Computed values

We ran r2SCAN+rVV10 on Ba2MgSb2 [#36] and found that its average electron effective mass is 0.38 mₑ.
When As2S6Sn3 [#147] is calculated with r2SCAN+rVV10, the principal component of the electric field gradient at the arsenic site is -17.7 ×10²¹ V/m², the η_Q(As) is 0.00, the modulus of the arsenic nuclear quadrupole coupling e²Qq/h is 133 MHz, the highest nuclear quadrupole resonance frequency of arsenic is 66.6 MHz, the principal component of the electric field gradient at the sulfur site is 12.9 ×10²¹ V/m² and the η_Q(S) is 0.65.
When Ti3TaCo4 [R-3m] is calculated with r2SCAN, the mean atomic volume is 13.6 A^3/atom.
When Y5Rh2Te [I4/mcm] is calculated with r2SCAN, the abs. cross section per particle volume (small sphere in water, 400–700 nm) is 17 μm²/μm³ and the abs. cross section per particle volume (small sphere in water, 700–1350 nm) is 6.3 μm²/μm³.